Computed values

Calculations on SrCaCu2Sb2 (space group P-3m1, no. 164) with r2SCAN yield an ε_2^inter(3 eV) of 9.6 and an ε_2^inter(5 eV) of 6.0.
With r2SCAN, we obtain for YPd15Sn4 (space group P4/mmm, no. 123) a mean Bader effective charge Q_B of Y of 1.73 e, a mean Bader effective charge Q_B of Pd of -0.35 e and a mean Bader effective charge Q_B of Sn of 0.87 e.
Calculations on Ca2Pd3AuSi4 (space group P-4m2) with r2SCAN yield a bulk modulus B_0 of 113 GPa.
Calculations on Gd3AgO6 (space group P-1) with r2SCAN yield a m_e* (DOS) of 2.0 m_e, a 300 K effective density of conduction-band states N_C of 7.1e+19 cm⁻³, a splitting between the lowest CB and the next like-spin CB of 0.22 eV, an effective mass of holes of 2.5 m_e, a density-of-states mass m_d* for holes of 4.6 m_e and a N_v at 300 K of 2.5e+20 cm⁻³.
Calculations on ZrCr2 (space group Cmcm, no. 63) with r2SCAN yield a N_4d(E_F) of Zr in states/(eV·Zr atom) of 0.70 and a N_3d(E_F) of Cr in states/(eV·Cr atom) of 0.62.
Calculations on Li3PdSc3O8 (space group R-3m, no. 166) with r2SCAN shifted to the HSE06 gap yield a refractive index for 589 nm light polarised normal to the c axis of 2.20 and a refractive index n in the crystallographic c direction at λ = 589 nm of 2.00.
In experiments on VO2 (phase not stated), the band gap is 0.6 eV (insulating phase). With GW (G₀W₀@HSE06), we obtain for VO2 (space group C2/m, no. 12) a calculated energy band gap of 2.14 eV.
With r2SCAN+U+rVV10, we obtain for Rb2CrI6 (space group Fm-3m, no. 225) a density of states at the Fermi energy of 0.69 per eV per atom.
With r2SCAN, we obtain for Mg6Ag5In (space group Immm, no. 71) a bare Drude plasma energy of 7.07 eV, a lowest principal unscreened plasma frequency of 6.69 eV, a lowest plasmon excitation energy of 8.88 eV, a plasmonic figure of merit −ε′/ε″ at 633 nm of 1.1, a solar energy absorption of an opaque layer of 19 % and a daylight transmittance of a 10 nm film of 19 %.
Calculations on Sr2Au5Al3 (space group Ibam, no. 72) with r2SCAN yield a N_4d(E_F) of Sr in states/(eV·Sr atom) of 0.43, a N_5d(E_F) of Au in states/(eV·Au atom) of 0.077 and a N_3p(E_F) of Al in states/(eV·Al atom) of 0.55.
Calculations on Hg3SiS2F6 (space group P-3m1, no. 164) with r2SCAN+rVV10 yield a linear pressure coefficient of E_g of 4.8 meV/GPa, a calculated volumetric deformation potential of the energy gap of -0.14 eV, a calculated change in the smallest direct energy gap per unit volumetric strain of -1.81 eV and a K of 30.1 GPa.
With r2SCAN+rVV10, we obtain for HgAu2Te2 (space group C2/m, no. 12) a 5p-projected electron count per Te site in the occupied bands of 4.4 and a band center ε_5p − E_VBM of occupied Te states of -2.99 eV.